At the DFT-r2SCAN level, Ba1 Na2 O1 (P4/nmm, No. 129) shows a G of 11 GPa and a Young modulus of 27 GPa.